{"compound": "bare Mo(110)", "system": "reaction InCp → In* + C5H5* (InCp = (cyclopentadienyl)indium) at a full inhibitor layer of (dimethylamino)trimethylsilane (bound by SiMe3(NMe2) → SiC5H14N* + ½ H2; 2.0 per nm²), less one molecule per cell,, 1.54 nm² cell, gas at 10 Pa", "method": "transition-state theory on optB88-vdW//r2SCAN+rVV10", "remark": "not checked against measurements; with estimated vibrations", "Arrhenius activation energy of the reaction from the adsorbed state at 250 °C [eV]": 0.22, "log10 of the rate constant from the adsorbed state in s⁻¹ at 250 °C": 11.0, "base-10 logarithm of the reverse rate coefficient in s⁻¹ at 250 °C": 6.7, "log10 of the reaction probability per surface collision at 250 °C": 0.0}
{"compound": "a-Ta2O5 (4.7 OH/nm²)", "system": "reaction Mo(MeCp)(CO)2(NO) → Mo(CO)2(NO)* + MeCp* (Mo(MeCp)(CO)2(NO) = dicarbonyl(methylcyclopentadienyl)(nitrosyl)molybdenum), 1.27 nm² cell, gas at 10 Pa", "method": "transition-state theory on ωB97M-V//r2SCAN+rVV10", "remark": "r2SCAN+rVV10 missed its lab check on sticking probabilities; one patch of a glass that a learned potential made; the saddle may be that of another motion; the slab has a lower form; with estimated vibrations", "log10 of the rate constant from the adsorbed state in s⁻¹ at 250 °C": -7.5}
{"compound": "clean Cu(111) surface", "system": "reaction [C2H2N3]* + Ru(tmm)(CO)3 → [C2H2N3]Ru(tmm)(CO)2* + CO (Ru(tmm)(CO)3 = tricarbonyl(trimethylenemethane)ruthenium) at a full inhibitor layer of 1,2,4-triazole (bound by triazole → C2H2N3* + ½ H2; 5.4 per nm²), less one molecule per cell,, 1.48 nm² cell, gas at 10 Pa", "method": "transition-state theory on rev-vdW-DF2//r2SCAN+rVV10", "remark": "not checked against measurements; a spectator ligand has slipped on or left its metal; an unconfirmed saddle; its electronic state is in doubt; the top may be a constrained point on the way into the layer; with estimated vibrations", "Arrhenius activation energy of the reaction from the adsorbed state at 250 °C [eV]": 1.36, "log10 of the rate constant from the adsorbed state in s⁻¹ at 250 °C": -0.5, "base-10 logarithm of the reverse rate coefficient in s⁻¹ at 250 °C": 6.2, "log10 of the reaction probability per surface collision at 250 °C": -15.0}
{"compound": "clean (100) surface of TiN", "system": "reaction [C6H6N]* + TiBr4 → Br* + [C6H6N]TiBr3 at a full inhibitor layer of aniline (bound by aniline → C6H6N* + ½ H2; 4.5 per nm²), 1.78 nm² cell, gas at 10 Pa", "method": "transition-state theory on rev-vdW-DF2//r2SCAN+rVV10", "remark": "not checked against measurements; other bonds change too; with estimated vibrations", "base-10 logarithm of the reverse rate coefficient in s⁻¹ at 400 °C": 2.8}
{"compound": "amorphous Al2O3 with 7.2 OH per nm²", "system": "reaction C10H23OSi* + H2 → C10H24OSi + H* at a full inhibitor layer of (dimethylamino)dimethyl(octyl)silane (bound by SiMe2(nOct)(NMe2) + H* → SiC10H23* + C2H7N; 2.7 per nm²), 1.11 nm² cell, gas at 10 Pa", "method": "transition-state theory on HSE06-D3(BJ)//r2SCAN+rVV10", "remark": "r2SCAN+rVV10 missed its lab check on layers' densities and losses; one patch of a glass that a learned potential made; the slab has a lower form", "k_B T² d ln k_des/dT for the gaseous product at 250 °C [eV]": 0.95, "decadic logarithm of the rate constant for release of the gaseous product from the surface in s⁻¹ at 250 °C": 11.7}
{"compound": "a-HfO2 (6.7 OH/nm²)", "system": "reaction C8H18O3P* + H2O → OctPO3H2 + OH* at a full inhibitor layer of octylphosphonic acid (bound by OctPO3H2 + OH* → PC8H17O3* + H* + H2O; 5.0 per nm²), 1.19 nm² cell, gas at 10 Pa", "method": "transition-state theory on HSE06-D3(BJ)//r2SCAN+rVV10", "remark": "r2SCAN+rVV10 missed its lab check on layers' densities and losses; a higher saddle may lie on the way; an unconfirmed saddle; one patch of a glass that a learned potential made; other bonds change too; the top comes before the co-reactant splits; with estimated vibrations", "Arrhenius activation energy of the reaction from the adsorbed state at 250 °C [eV]": 0.76, "log10 of the rate constant from the adsorbed state in s⁻¹ at 250 °C": 7.7, "log10 of the reaction probability per surface collision at 250 °C": -11.9}
{"compound": "clean W(110) surface", "system": "reaction Hf(NMe2)4 → C8H23HfN4* + H* (by C-H scission; Hf(NMe2)4 = tetrakis(dimethylamido)hafnium) at a full inhibitor layer of 1-octanethiol (bound by OctSH → C8H17S* + ½ H2; 6.1 per nm²), less one molecule per cell,, 1.48 nm² cell", "method": "rev-vdW-DF2//r2SCAN+rVV10", "remark": "not checked against measurements; from a constrained structure, not a true saddle; the inhibitors move aside, over an unknown barrier", "saddle-point energy relative to the isolated reactants [eV]": 5.05, "activation barrier relative to the adsorbed state [eV]": 5.57, "ΔE_TS, inhibited minus uninhibited surface, each at its best site [eV]": 8.09}
{"compound": "a-SiO2 (4.1 OH/nm²)", "system": "H2 adsorbed on a full inhibitor layer of butanoic acid (bound by nPrCOOH + OH* → C4H7O2* + H2O; 3.4 per nm²), 1.45 nm² cell", "method": "transition-state theory on optB88-vdW//r2SCAN+rVV10", "remark": "r2SCAN+rVV10 missed its lab check on layers' densities and losses; one patch of a glass that a learned potential made; the slab has a lower form", "Arrhenius parameter E_a of molecular desorption at 250 °C [eV]": 0.08, "log10 of the rate constant for non-dissociative desorption in s⁻¹ at 150 °C": 11.8, "log10 of the rate constant for non-dissociative desorption in s⁻¹ at 250 °C": 12.0, "log10 of the rate constant for non-dissociative desorption in s⁻¹ at 350 °C": 12.1, "log10 of the rate constant for non-dissociative desorption in s⁻¹ at 450 °C": 12.2}